First-principles data

Crystal; Space group; Functional; Remark; top zone-centre optical mode [cm-1]
Sn₂SeS; No. 11; r2SCAN+rVV10; without LO-TO splitting; 268